Computed values

Q: What does PBE+D3(BJ) give for a sheet of Mo4Se7S [R3m] (2 layers)?
A: The cleavage energy E_cl is 0.57 J/m².

Task: estimate the PET-MAD-S 1.6+D3(BJ) (machine-learned potential) result for a two-dimensional crystal of ordered Mg0.5Zn0.5Cl2 [P2/m] (layer number N = 1).
Answer: cleavage energy E_cl 0.22 J/m²

Task: estimate the LDA result for a two-dimensional crystal of epsilon-gallium monoselenide (layer number N = 1).
Answer: cleavage energy E_cl 0.15 J/m²

Task: estimate the rev-vdW-DF2 result for a two-dimensional crystal of alpha-germanium(II) sulfide (2-layer stack).
Answer: cleavage energy E_cl 0.53 J/m²

Task: estimate the rev-vdW-DF2 result for a two-dimensional crystal of BN (boron nitride) [P-6m2] (4-layer stack).
Answer: cleavage energy E_cl 0.39 J/m²

Task: estimate the rVV10 result for a sheet of SnGeSe2 [Pmc21] (5 layers) (remark: doubtful).
Answer: cleavage energy E_cl 0.58 J/m²

Task: estimate the PET-OMat-S+D3(BJ) (machine-learned potential) result for a sheet of HfZrSe4 [C2/m] (3 layers).
Answer: cleavage energy E_cl 0.47 J/m²

Q: What does optB88-vdW give for a two-dimensional crystal of ZrSnN2Cl2 [C2/m] (layer number N = 1)?
A: The cleavage energy E_cl is 0.31 J/m².